Crystal & System & Functional & Remark & Result \\
\hline
a 2-atom Ta cluster on θ-TaN(0001), with a full layer of NH in the places of the next N & lowest form found, including any reaction with the surface & r2SCAN+rVV10 & this method missed its lab check; it reacts with the surface, and a lower structure may well be missing; the program warned about an electronic state; the slab's magnetism may be an artefact; an idealized termination & binding energy per atom against isolated adatoms (positive if bound) 0.23 eV; energy per atom relative to the bulk metal -0.67 eV; binding energy per atom against free atoms (positive if bound) 8.97 eV \\
supported Mo6 cluster on SiO$_{2}$(101) in the α-cristobalite phase (NH$_{2}$ density 4.9 nm⁻²) & best structure from the search, no reaction with the substrate & rev-vdW-DF2 & the same calculation in r2SCAN+rVV10 missed its lab check; may include a change of the surface itself; rests on an intact structure that is metastable against reacting with the surface; the surface is metastable, as it has a lower form & binding energy per atom against isolated adatoms (positive if bound) 3.50 eV; energy to detach one atom as an isolated adatom 4.83 eV; energy per atom relative to the bulk metal 2.76 eV; binding energy per atom against free atoms (positive if bound) 4.00 eV; energy to split into adsorbed clusters of 4 and 2 atoms 4.20 eV; energy to split into adsorbed clusters of 3 and 3 atoms 5.87 eV \\
a 6-atom Pd cluster on Si(111), with one CH3 on each top Si atom & lowest form found, unreacted with the surface & GGA-PBEsol & the same calculation in r2SCAN+rVV10 missed its lab check; may include a change of the surface itself; an atom lies within the surface; includes the cost of raising sunken adatoms to the surface; rests on an intact structure that is metastable against reacting with the surface & binding energy per atom against isolated adatoms (positive if bound) -1.30 eV; energy to detach one atom as an isolated adatom -0.94 eV \\
Ir2/Mo(110) & best structure from the search, no reaction with the substrate & GGA-PBEsol & the same calculation in r2SCAN+rVV10 missed its lab check & binding energy per atom against isolated adatoms (positive if bound) 0.06 eV; energy to detach one atom as an isolated adatom 0.12 eV; energy per atom relative to the bulk metal 0.18 eV; binding energy per atom against free atoms (positive if bound) 8.20 eV \\